Simulation summary

a regular Si-Si bond near the interface of SiO2 on relaxed Si0.25Ge0.75(001), 0.7 Å into the Si0.25Ge0.75 from interface 2, total charge 0, reaction: Si-Si + H2O → Si-OH + H-Si by HISS + transition-state theory with a kT/h prefactor (remark: one path at one site in one model; the bonds that change differ from those named; the reactants have a lower arrangement; not checked against measurements) → log10 of the zero-point-corrected forward rate per second (at 125 °C) -11.3, log10 of the zero-point-corrected forward rate per second (at 400 °C) -1.2
oxygen vacancy near the a-HfO₂/a-In₃GaZn₂O₈ interface, 2.0 Å into the amorphous In3GaZn2O8 from interface 2, total charge 0, reaction: the O vacancy + H2 → 2 H on its cations by HSE06 + transition-state theory with a kT/h prefactor (remark: one path at one site in one model; only one step of a longer route, starting from an intermediate; not checked against measurements) → log10 of the zero-point-corrected forward rate per second (at 125 °C) 6.5, log10 of the zero-point-corrected forward rate per second (at 400 °C) 9.4, log10 of the zero-point-corrected reverse rate per second (at 125 °C) 3.7, log10 of the zero-point-corrected reverse rate per second (at 400 °C) 7.7
Si dangling bond back-bonded to three Si atoms near the HfSiO₄/Si(001) interface, 0.5 Å into the Si from interface 2, the lower (001) face of Si against HfSiO4, total charge 0, reaction: Si• + HF → Si-F + H by r2SCAN + transition-state theory with a kT/h prefactor (remark: one path at one site in one model; the released atom ends up bonded, not free; not checked against measurements) → log10 of the zero-point-corrected forward rate per second (at 125 °C) -2.5, log10 of the zero-point-corrected forward rate per second (at 400 °C) 4.0, log10 of the zero-point-corrected reverse rate per second (at 125 °C) -7.5, log10 of the zero-point-corrected reverse rate per second (at 400 °C) 1.1
ordinary Al–O bond near the interface between the Al₂O₃ film and the GaN(0001) surface, 1.1 Å into the amorphous Al2O3 from interface 2, the N face, (000-1), of GaN against Al2O3, total charge 0, reaction: Al-O + H2 → Al-H + H-O by RPBE + transition-state theory with a kT/h prefactor (remark: one path at one site in one model; not checked against measurements) → log10 of the zero-point-corrected forward rate per second (at 125 °C) -10.7, log10 of the zero-point-corrected forward rate per second (at 400 °C) -0.8, log10 of the zero-point-corrected reverse rate per second (at 125 °C) 9.8, log10 of the zero-point-corrected reverse rate per second (at 400 °C) 11.3
a Si dangling bond (backed by three O) near the interface of SiO2 on Si(110), 4.3 Å into the amorphous SiO2 from interface 2, total charge 0, reaction: Si-H + H2O → Si-OH + H2 by RPBE + transition-state theory with a kT/h prefactor (remark: one path at one site in one model; may include a change elsewhere in the stack; the reactants have a lower arrangement; not checked against measurements) → log10 of the zero-point-corrected forward rate per second (at 125 °C) 5.1, log10 of the zero-point-corrected forward rate per second (at 400 °C) 8.5
dangling bond on a silicon atom with two Si and one O nearest neighbors, in the vicinity of the Al₂O₃/Si(001) interface, 0.6 Å into the Si from interface 2, the lower (001) face of Si against Al2O3, total charge 0, reaction: Si-H + H′2 → Si-H′ + HH′ by r2SCAN + transition-state theory with a kT/h prefactor (remark: one path at one site in one model; the same calculation in HSE06 missed its lab check) → log10 of the zero-point-corrected forward rate per second (at 125 °C) -11.5, log10 of the zero-point-corrected forward rate per second (at 400 °C) -1.3, log10 of the zero-point-corrected reverse rate per second (at 125 °C) -11.4, log10 of the zero-point-corrected reverse rate per second (at 400 °C) -1.2
C_3≡C• dangling bond near the interface of SiO₂ on diamond(111), 0.7 Å into the diamond from interface 1, total charge 0, reaction: C• + HF → C-F + H by LC-ωPBE + transition-state theory with a kT/h prefactor (remark: one path at one site in one model; not checked against measurements) → log10 of the zero-point-corrected forward rate per second (at 125 °C) -27.5, log10 of the zero-point-corrected forward rate per second (at 400 °C) -10.8, log10 of the zero-point-corrected reverse rate per second (at 125 °C) -4.2, log10 of the zero-point-corrected reverse rate per second (at 400 °C) 3.0
normal Si-O bond near the interface of a-HfO₂ on a-SiO₂, 1.3 Å into the amorphous SiO2 from interface 1, total charge 0, reaction: among the atoms of Si-O + HCl, a step that breaks Cl-H and forms O-H and Si-Cl by r2SCAN+rVV10 + transition-state theory with a kT/h prefactor (remark: one path at one site in one model; a more direct path may be much lower; more than one step, with one saddle converged; not checked against measurements) → log10 of the zero-point-corrected forward rate per second (at 125 °C) -21.4, log10 of the zero-point-corrected forward rate per second (at 400 °C) -7.1
Ge dangling bond back-bonded to three Ge atoms near the GeO₂/Ge(001) interface, 0.9 Å into the Ge from interface 1, total charge 0, reaction: Ge-H → bare Ge + H on a nearby anion by r2SCAN + transition-state theory with a kT/h prefactor (remark: one path at one site in one model; not checked against measurements) → log10 of the zero-point-corrected forward rate per second (at 125 °C) 6.2, log10 of the zero-point-corrected forward rate per second (at 400 °C) 9.2
undercoordinated C atom with three Si neighbours near the interface of 4H-SiC/SiO₂ on the polar faces of the 4H-SiC, 0.8 Å into the 4H-SiC from interface 2, the C face, (000-1), of 4H-SiC against SiO2, total charge 0, reaction: C-H → bare C + H on a nearby anion by RPBE + transition-state theory with a kT/h prefactor (remark: one path at one site in one model; the same calculation in HSE06 missed its lab check) → log10 of the zero-point-corrected forward rate per second (at 125 °C) -18.5, log10 of the zero-point-corrected forward rate per second (at 400 °C) -5.5
Si₂Ge≡Si• defect at a HfO₂/SiO₂ dielectric on Si₀.₇₅Ge₀.₂₅(001) pseudomorphic to Si, 0.4 Å into the Si0.75Ge0.25 from interface 1, the upper (001) face of Si0.75Ge0.25 against SiO2, total charge 0, reaction: Si-H + HF → Si-F + H2 by r2SCAN + transition-state theory with a kT/h prefactor (remark: one path at one site in one model; not checked against measurements) → log10 of the zero-point-corrected forward rate per second (at 125 °C) -13.8, log10 of the zero-point-corrected forward rate per second (at 400 °C) -2.7, log10 of the zero-point-corrected reverse rate per second (at 125 °C) -18.2, log10 of the zero-point-corrected reverse rate per second (at 400 °C) -5.3
dangling bond on a germanium atom with two Ge and one O nearest neighbors, in the vicinity of the HfO₂/Ge(001) interface, 0.4 Å into the Ge from interface 2, the lower (001) face of Ge against HfO2, total charge 0, reaction: Ge-H → bare Ge + H in a nearby bond by RPBE + transition-state theory with a kT/h prefactor (remark: one path at one site in one model; not checked against measurements) → log10 of the zero-point-corrected forward rate per second (at 125 °C) -3.0, log10 of the zero-point-corrected forward rate per second (at 400 °C) 3.8, log10 of the zero-point-corrected reverse rate per second (at 125 °C) 8.6, log10 of the zero-point-corrected reverse rate per second (at 400 °C) 10.6
a regular O atom near the interface of SiO2 on Si0.75Ge0.25(001) strained to Si, 0.5 Å into the amorphous SiO2 from interface 2, total charge +1, reaction: H in a bond of the channel → H on the interface's O by r2SCAN + transition-state theory with a kT/h prefactor (remark: one path at one site in one model; an end point may not be fully relaxed; the reactants have a lower arrangement; not checked against measurements) → log10 of the zero-point-corrected forward rate per second (at 125 °C) -1.7, log10 of the zero-point-corrected forward rate per second (at 400 °C) 4.5
SiO₂ on Si₀.₅Ge₀.₅(001) strained to the silicon lattice, Si dangling bond (backed by two Si and one Ge, a centre of the Pb family) near the interface, 0.9 Å into the Si0.5Ge0.5 from interface 1, total charge 0, reaction: Si• + HCl → Si-Cl + H by RPBE + transition-state theory with a kT/h prefactor (remark: one path at one site in one model; a route with other bond changes is lower; the released atom ends up bonded, not free; not checked against measurements) → log10 of the zero-point-corrected forward rate per second (at 125 °C) 6.7, log10 of the zero-point-corrected forward rate per second (at 400 °C) 9.5
an O vacancy near the interface of SiO2 on the polar faces of GaN, 1.1 Å into the amorphous SiO2 from interface 2, the N face, (000-1), of GaN against SiO2, total charge 0, reaction: Si-Si + HF → Si-F + H-Si by r2SCAN + transition-state theory with a kT/h prefactor (remark: one path at one site in one model; more than one step, with one saddle converged; not checked against measurements) → log10 of the zero-point-corrected forward rate per second (at 125 °C) -9.0, log10 of the zero-point-corrected forward rate per second (at 400 °C) 0.2, log10 of the zero-point-corrected reverse rate per second (at 125 °C) -9.4, log10 of the zero-point-corrected reverse rate per second (at 400 °C) -0.1
Ga dangling bond with two As and one O back-bond near the Al₂O₃/cation-terminated In₀.₅Ga₀.₅As(001) interface, 0.5 Å into the In0.5Ga0.5As from interface 1, the upper cation-terminated (001) face of In0.5Ga0.5As against Al2O3, total charge 0, reaction: among the atoms of Ga• + HCl, a step that breaks As-In, In-O, O-Al and Cl-H and forms In-O, In-Cl, Ga-H and Al-O by HISS + transition-state theory with a kT/h prefactor (remark: one path at one site in one model; a more direct path may be much lower; the reactants have a lower arrangement; not checked against measurements) → log10 of the zero-point-corrected forward rate per second (at 125 °C) 10.2, log10 of the zero-point-corrected forward rate per second (at 400 °C) 11.5
arsenic dangling bond backed by two Ga atoms and one As atom, near an Al₂O₃/GaAs(001) (As-terminated) interface, 1.2 Å into the GaAs from interface 1, the upper As-terminated (001) face of GaAs against Al2O3, total charge -1, reaction: As-H + H in a bond of the channel → bare As + H2 by HISS + transition-state theory with a kT/h prefactor (remark: one path at one site in one model; the bonds that change differ from those named; more than one step, with one saddle converged; not checked against measurements) → log10 of the zero-point-corrected forward rate per second (at 125 °C) -5.7, log10 of the zero-point-corrected forward rate per second (at 400 °C) 2.1, log10 of the zero-point-corrected reverse rate per second (at 125 °C) -2.9, log10 of the zero-point-corrected reverse rate per second (at 400 °C) 3.8
near-interface N dangling bond back-bonded to two Si for Si₃N₄ on polar Al₀.₂₅Ga₀.₇₅N faces, 4.8 Å into the amorphous Si3N4 from interface 2, the N face, (000-1), of Al0.25Ga0.75N against Si3N4, total charge 0, reaction: N-H + H′2 → N-H′ + HH′ by r2SCAN+rVV10 + transition-state theory with a kT/h prefactor (remark: one path at one site in one model; more than one step, with one saddle converged; HSE06 and r2SCAN have different tops; not checked against measurements) → log10 of the zero-point-corrected forward rate per second (at 125 °C) -6.9, log10 of the zero-point-corrected forward rate per second (at 400 °C) 1.4, log10 of the zero-point-corrected reverse rate per second (at 125 °C) -6.9, log10 of the zero-point-corrected reverse rate per second (at 400 °C) 1.4
O vacancy near the interface of SiO₂ on polar Al₀.₂₅Ga₀.₇₅N surfaces, 3.0 Å into the amorphous SiO2 from interface 1, the metal face, (0001), of Al0.25Ga0.75N against SiO2, total charge 0, reaction: Si-Si + H2O → Si-OH + H-Si by r2SCAN + transition-state theory with a kT/h prefactor (remark: one path at one site in one model; may include a change elsewhere in the stack; not checked against measurements) → log10 of the zero-point-corrected forward rate per second (at 125 °C) -28.3, log10 of the zero-point-corrected forward rate per second (at 400 °C) -11.2, log10 of the zero-point-corrected reverse rate per second (at 125 °C) -21.5, log10 of the zero-point-corrected reverse rate per second (at 400 °C) -7.2
a Ga dangling bond (backed by three N) near the interface of HfO2 on GaN(0001), 0.7 Å into the GaN from interface 1, the Ga face, (0001), of GaN against HfO2, total charge 0, reaction: Ga-H + H2O → Ga-OH + H2 by r2SCAN + transition-state theory with a kT/h prefactor (remark: one path at one site in one model; not checked against measurements) → log10 of the zero-point-corrected forward rate per second (at 125 °C) -1.7, log10 of the zero-point-corrected forward rate per second (at 400 °C) 4.5, log10 of the zero-point-corrected reverse rate per second (at 125 °C) -2.9, log10 of the zero-point-corrected reverse rate per second (at 400 °C) 3.8
near-interface O dangling bond back-bonded to three Hf for amorphous HfO₂ on monolayer MoS₂, 1.4 Å into the amorphous HfO2 from interface 2, total charge 0, reaction: O-H + H′2 → O-H′ + HH′ by RPBE + transition-state theory with a kT/h prefactor (remark: one path at one site in one model; more than one step, with one saddle converged; not checked against measurements) → log10 of the zero-point-corrected forward rate per second (at 125 °C) 1.3, log10 of the zero-point-corrected forward rate per second (at 400 °C) 6.3, log10 of the zero-point-corrected reverse rate per second (at 125 °C) 1.3, log10 of the zero-point-corrected reverse rate per second (at 400 °C) 6.3
O vacancy defect near the interface of an amorphous Al₂O₃ film with a β-Ga₂O₃(-201) substrate, 3.1 Å into the β-Ga2O3 from interface 2, total charge +1, reaction: H in the O vacancy → the vacancy + H on a nearby anion by HISS + transition-state theory with a kT/h prefactor (remark: one path at one site in one model; not checked against measurements) → log10 of the zero-point-corrected forward rate per second (at 125 °C) -19.0, log10 of the zero-point-corrected forward rate per second (at 400 °C) -5.7, log10 of the zero-point-corrected reverse rate per second (at 125 °C) -0.4, log10 of the zero-point-corrected reverse rate per second (at 400 °C) 5.3
silicon dangling bond backed by one germanium, one oxygen and one silicon atom near the interface of HfO₂/SiO₂ on Si₀.₅Ge₀.₅(001) strained to the silicon lattice, 0.7 Å into the Si0.5Ge0.5 from interface 1, the upper (001) face of Si0.5Ge0.5 against SiO2, total charge 0, reaction: Si-H → H in one of that atom's back bonds by RPBE + transition-state theory with a kT/h prefactor (remark: one path at one site in one model; the same calculation in HSE06 missed its lab check) → log10 of the zero-point-corrected forward rate per second (at 125 °C) -11.6, log10 of the zero-point-corrected forward rate per second (at 400 °C) -1.4
an O vacancy near the interface of amorphous SiO2 on monolayer MoS2, 8.0 Å into the amorphous SiO2 from interface 1, total charge 0, reaction: Si-Si + H2 → Si-H + H-Si by HISS + transition-state theory with a kT/h prefactor (remark: one path at one site in one model; may include a change elsewhere in the stack; not checked against measurements) → log10 of the zero-point-corrected forward rate per second (at 125 °C) -15.7, log10 of the zero-point-corrected forward rate per second (at 400 °C) -3.8, log10 of the zero-point-corrected reverse rate per second (at 125 °C) -29.7, log10 of the zero-point-corrected reverse rate per second (at 400 °C) -12.0